Simulation summary

Zr12MnNiTe4 in #189
functional: PET-OMat-S (machine-learned potential)
single-crystal elastic constant C44: 57.10 GPa
largest normal-mode wavenumber at the simulation cell's Brillouin-zone center: 253.5 cm⁻¹
excess enthalpy over a mechanical mixture of P-62m Zr6MnTe2 and P-62m Zr6NiTe2: -4.200 meV atom⁻¹

bcc Rb, substitutional K impurity, on 1 of 32 sublattice sites
functional: r2SCAN meta-GGA
length of lattice vector a: 5.740 Å
mean distance between the dopant and its 8 nearest neighbours: 4.916 Å
change in average atomic volume: -0.316 %

Al3Ga3As4Sb2 in #8
functional: HSE06@PBE
theoretical band gap E_g: 1.34 eV

TiMoTe4, Bi-on-Ti substitution in a sheet, 25% Bi substitution
functional: DFT (PBEsol)
work function φ: 4.87 eV

Zn2PI, 2D slab
functional: HSEsol
theoretical width of the largest electronic gap close to E_F: 1.980 eV
theoretical electronic gap between occupied and empty levels: 1.980 eV

1T-HfS2 in P-3m1, sheet, 1 layer
functional: rev-vdW-DF2
theoretical band gap E_g: 1.33 eV
lab value: bulk HfS2 (P-3m1): band gap = 1.96 eV

Cu2InAlO4 in P-3m1, (10-10) surface, 10.6 Å film
functional: DFT (PBEsol)
ionization potential (IP): 4.95 eV

La3YO6 in #6
functional: DFT (PBEsol)
V/N: 15.3 A^3/atom